With linear response in PBEsol, we obtain for AuSb3 (R-3m) a λ of 0.82.
With linear response in PBEsol, we obtain for YRe2 (Fd-3m) a λ of 0.90.
Calculations on LaAuGa (I4_1md) with linear response in PBEsol yield a λ of 1.72.
Calculations on Ni2In3 (P-3m1) with linear response in PBEsol yield a λ of 0.16.
Calculations on TlCu2Se2 (I4/mmm) with linear response in PBEsol yield a λ of 0.28.
Calculations on Ca2AgGa (Fm-3m) with linear response in PBEsol yield a λ of 0.45.
With linear response in PBEsol, we obtain for thorium monoantimonide (ThSb) (Fm-3m) a λ of 0.30.
With linear response in PBEsol, we obtain for Sc2Zr2MoTc7 (R3m) a λ of 1.10.
With linear response in PBEsol, we obtain for Sc2ReOs3 (P6_3/mmc) a λ of 1.09.
With linear response in r2SCAN, we obtain for HfTaC2 (R-3m) a λ of 0.58.
With linear response in PBEsol, we obtain for K2In7 (P-3m1) a λ of 0.82.
With linear response in PBEsol, we obtain for Zr2Sb (I4/mmm) a λ of 0.55.